Formula, Space group, Functional, AMSET electron drift mobility at T = 900 K [cm²/(V s)], n-type PF_max at 900 K calculated with AMSET [μW/(cm K²)], Thermoelectric power from AMSET for 10¹⁹ electrons/cm³ at 900 K [uV/K], Maximum n-type thermoelectric figure of merit at 900 K for an assumed κ_L, "μ_e (AMSET, 900 K, second-best axis) [cm²/(V s)]", Fröhlich scattering rate for electrons in the pristine material at 900 K [per ps]
LaIrO3, Pnma, "AMSET without the carriers' screening of phonons (r2SCAN's bands fitted to HSE06's, with spin-orbit coupling)", 1, 10.4, -602, 0.68, 2, 570.6
YSb₃Te₆, P2₁/m, "AMSET without the carriers' screening of phonons (r2SCAN's bands fitted to HSE06's, with spin-orbit coupling)", 7, 6.0, -263, 0.46, 6, 219.5